Computed values

When Sn2Pd9Nb in No. 123 is calculated with r²SCAN, the computed bandgap is 0.00 eV. We ran r²SCAN on Mn4YSe8 in No. 166 and found that its DOS at the Fermi level is 0.36 per eV per atom. When Mg3AgK4F12 in No. 229 is calculated with r²SCAN shifted to the HSE06 gap, the long-wavelength index of refraction is 1.45, the optical dielectric constant is 2.10, the n at 589 nm is 1.46, the energy at which direct absorption first reaches 1 per micrometre is 2.63 eV, the computed onset–gap separation (E_onset − E_gap) is 0.09 eV and the energy at which direct absorption first reaches 10 per micrometre is 5.92 eV. We ran r²SCAN on Al3Ru4Hf in No. 47 and found that its NN Ru–Al separation is 2.57 Å and its NN Hf–Ru separation is 2.65 Å.